{"formula": "antiperovskite Ca₃SnO", "xc": "DFT-PBEsol", "bulk elastic modulus [GPa]": 60}
{"formula": "tetragonal PtCd₃", "sg": "I4/mmm", "xc": "PET-OMat-S (machine-learned potential)", "bulk elastic modulus [GPa]": 90}
{"formula": "trigonal Na₂LiCoH₆", "sg": "P-3m1", "xc": "MACE-MPA-0 (machine-learned potential)", "bulk elastic modulus [GPa]": 32}
{"formula": "cubic ordered MgCd₀.₂₅Hg₀.₇₅LaIn", "sg": "P-43m", "case": "with the lattice vectors of Mg₄La₄Zn₃CdIn₄", "xc": "DFT-PBEsol", "bulk elastic modulus [GPa]": 69}
{"formula": "monoclinic Sr₄PBr₅", "sg": "C2/m", "xc": "DFT-PBEsol", "bulk elastic modulus [GPa]": 18}
{"formula": "orthorhombic ScCu₃O₆", "sg": "Cmmm", "xc": "SevenNet-0 (machine-learned potential)", "bulk elastic modulus [GPa]": 171}
{"formula": "hexagonal LuAg₂", "sg": "P6/mmm", "xc": "PET-MAD-S 1.6 (machine-learned potential)", "bulk elastic modulus [GPa]": 78}
{"formula": "tetragonal MnRh₂Cd₄", "sg": "P4/mmm", "xc": "DFT-r2SCAN", "bulk elastic modulus [GPa]": 103}
{"formula": "L10 VIr", "sg": "P4/mmm", "xc": "MACE-MPA-0 (machine-learned potential)", "bulk elastic modulus [GPa]": 262}
{"formula": "rhombohedral LaZrP₂", "sg": "R-3m", "xc": "PET-OMat-S (machine-learned potential)", "bulk elastic modulus [GPa]": 97}
{"formula": "tetragonal BeHg₄Se₅", "sg": "I-4", "xc": "PET-OMat-S (machine-learned potential)", "bulk elastic modulus [GPa]": 46}
{"formula": "L12 Ni₃Ge", "sg": "Pm-3m", "xc": "SevenNet-l3i5 (machine-learned potential)", "bulk elastic modulus [GPa]": 188}
{"formula": "CeRuSbO", "sg": "P4/nmm", "case": "on the lattice of CeRuAsO", "xc": "DFT-PBEsol", "bulk elastic modulus [GPa]": 167}
{"formula": "La2FeIr4Ge3", "sg": "P-4m2", "xc": "DFT-PBEsol", "remark": "not the ground state", "bulk elastic modulus [GPa]": 166}
{"formula": "cubic Ba₂CdSeO₆", "sg": "Fm-3m", "xc": "DFT-r2SCAN", "bulk elastic modulus [GPa]": 130}
{"formula": "NdCuO3", "sg": "Pm-3m", "xc": "SevenNet-0 (machine-learned potential)", "bulk elastic modulus [GPa]": 190}